DFT results

| Formula | Symmetry | System | Theory | Remark | Result |
|---|---|---|---|---|---|
| SrEuTl₄ | P6̄m2 | superlattice period 1 + 1 | PW91+U | doubtful | mean density of states in a window of roughly ±0.4 eV centred on EF 0.280 states/eV per atom; electron spin polarization in an energy window around EF 11.57 % |
| CoNiSi₄ | R3̄m | - | MS2 | - | mean density of states in a window of roughly ±0.4 eV centred on EF 0.175 states/eV per atom |
| PdIr | P3̄m1 | superlattice period 4 + 4 | DFT (PBE) | - | mean density of states in a window of roughly ±0.4 eV centred on EF 1.549 states/eV per atom |
| MnFeCo₂ | Immm | - | DFT (r2SCAN) | - | mean density of states in a window of roughly ±0.4 eV centred on EF 0.569 states/eV per atom; electron spin polarization in an energy window around EF -42.71 %; largest single-site spin moment (m_max) 3.268 Bohr magnetons |
| Li₂F | P3̄m1 | - | PW91 | - | mean density of states in a window of roughly ±0.4 eV centred on EF 0.133 states/eV per atom |
| LaPt2GeSi | P4/nmm | - | DFT (PBE) | - | mean density of states in a window of roughly ±0.4 eV centred on EF 0.516 states/eV per atom |
| Ru₂Cu | P3̄m1 | - | DFT (PBEsol) | - | mean density of states in a window of roughly ±0.4 eV centred on EF 1.028 states/eV per atom |
| Pt3PdSi2Ge2 | P1 | 2 + 2 superlattice | AM05 | - | mean density of states in a window of roughly ±0.4 eV centred on EF 0.280 states/eV per atom |
| Co₂Ni₂Si₃Ge | P1 | superlattice period 2 + 2 | MS2 | - | mean density of states in a window of roughly ±0.4 eV centred on EF 0.286 states/eV per atom |
| AlB2-type titanium diboride | P6/mmm | - | DFT (PBE) | - | mean density of states in a window of roughly ±0.4 eV centred on EF 0.131 states/eV per atom |
| NbWTa₂S₃Te₃Se₂ | P3m1 | superlattice period 2 + 2 | PBE+rVV10L | - | mean density of states in a window of roughly ±0.4 eV centred on EF 0.634 states/eV per atom |
| BaSrMoWO₆ | P4mm | superlattice period 1 + 1 | DFT (PBEsol) | - | mean density of states in a window of roughly ±0.4 eV centred on EF 0.350 states/eV per atom |